crystal & symmetry & case & functional & result & measured \\
\hline
GaInO3 & R-3, #148 & - & HSE06@PBE & calculated band gap 3.30 eV & GaInO3 (β-Ga2O3 type, C2/m): band gap 3.3 eV (approximate) \\
SnSi5C6 & P3m1 & +4.5% uniaxial strain along [0001], other dimensions held & PBEsol & energy relative to the unstrained cell 32.67 meV/atom; uniaxial stress, positive in tension 19.96 GPa & - \\
WGeSi & Cm, #8 & uniaxial strain ε = -1.6% along [001] & PBEsol & longest distance from W to its first shell of neighbours 2.697 Å; mean transverse strain 0.315 % & - \\
Al5P2As3 & R3m, #160 & - & LDA & electron effective mass 0.31 electron masses & - \\